DFT results

Molybdenum at an interstitial site in 4H-silicon carbide (P63mc, hexagonal) (4H polytype, charge +2, spin 1, about Cs symmetry, nucleus: C with 4 Si at 1.85 to 1.89 Å, 4.02 Å from the atom with the most spin, mean of 2 alike) was studied in DD-PBE0 on HSE06 geometries (remark: the ground state is unsure), where its isotropic HFCC for ¹³C equals 6.05 MHz, its dipolar part of the ¹³C hyperfine interaction, (A∥ − A_iso)/2 equals 1.07 MHz and its net unpaired spin inside the atomic Voronoi polyhedron equals 0.018 electrons.

A substitutional manganese atom in cubic carbon (Fd-3m, cubic) (charge +1, spin 1, about C3v symmetry, nucleus: C with 4 C at 1.54 to 1.55 Å, 2.97 Å from the atom with the most spin, mean of 12 alike) was studied in PBEsol on HSE06 geometries, where its isotropic HFCC for ¹³C equals -0.82 MHz, its dipolar part of the ¹³C hyperfine interaction, (A∥ − A_iso)/2 equals 0.80 MHz and its net unpaired spin inside the atomic Voronoi polyhedron equals -0.001 electrons.